r²SCAN with independent particles and HSE06's gap run on perovskite CaHfO3 finished: Abbe number = 45.2, difference in optical absorption threshold between polarizations = 0.12 eV, high-frequency dielectric constant ε∞ in the independent-particle approximation = 3.82, absorption coefficient at 589 nm = 0.00 per μm
r²SCAN with independent particles and HSE06's gap run on TiO2 [Pbcn] finished: Abbe number = 17.0, difference in optical absorption threshold between polarizations = 0.08 eV, high-frequency dielectric constant ε∞ in the independent-particle approximation = 5.92, photovoltaic efficiency limit for an absorber thickness of 500 nm = 0.1 %, absorption coefficient at 589 nm = 0.00 per μm [measured: TiO2 (rutile, P42/mnm): electronic permittivity = 7.37 (weighted mean over directions)]
r²SCAN with independent particles and HSE06's gap run on CaZr2O5 [P21/c] finished: Abbe number = 41.7, difference in optical absorption threshold between polarizations = 0.24 eV, high-frequency dielectric constant ε∞ in the independent-particle approximation = 4.46, absorption coefficient at 589 nm = 0.00 per μm
r²SCAN with independent particles and HSE06's gap run on GaN5 [#8] finished: Abbe number = 25.1, difference in optical absorption threshold between polarizations = 0.65 eV, high-frequency dielectric constant ε∞ in the independent-particle approximation = 3.15, photovoltaic efficiency limit for an absorber thickness of 500 nm = 0.0 %, absorption coefficient at 589 nm = 0.00 per μm
r²SCAN with independent particles and HSE06's gap run on O7Sn4Zn3 [#36] finished: Abbe number = 10.1, difference in optical absorption threshold between polarizations = 0.36 eV, high-frequency dielectric constant ε∞ in the independent-particle approximation = 4.72, photovoltaic efficiency limit for an absorber thickness of 500 nm = 2.9 %, absorption coefficient at 589 nm = 0.00 per μm